Calculated properties

PBEsol run on Au2 Fe1 In1 (Pmmm) finished: bulk modulus B0 = 140 GPa
PET-MAD-S 1.6+D3(BJ) (machine-learned potential) run on As1 Cl1 Te1 (P3m1) finished: bulk modulus B0 = 28 GPa
rVV10 run on C4H12I6O4Ta2 (P-1) finished: bulk modulus B0 = 12 GPa
HSE06 run on Cd1 Pd2 Pt1 (P4/mmm) finished: bulk modulus B0 = 163 GPa
r2SCAN run on Mo1 Ru1 Si1 (P-6m2) finished: bulk modulus B0 = 268 GPa
SevenNet-l3i5 (machine-learned potential) run on LuMn2B6 (Immm) finished: bulk modulus B0 = 207 GPa
SevenNet-0 (machine-learned potential) run on zinc fluorogermanate (P-31c) finished: bulk modulus B0 = 38 GPa
r2SCAN run on Al2 Ba1 O7 Sc2 (P63/m), at 4.5 GPa finished: bulk modulus B0 = 161 GPa
PBEsol run on Rh1 Ta1 (P4/mmm) finished: bulk modulus B0 = 262 GPa
PET-OMat-S (machine-learned potential) run on MgYCu2 (Fm-3m) finished: bulk modulus B0 = 68 GPa
PET-OMat-S (machine-learned potential) run on Al1 B1 In1 Sb3 (Cc) finished: bulk modulus B0 = 53 GPa
HSE06 run on LuNiC2 (P4/nmm) finished: bulk modulus B0 = 187 GPa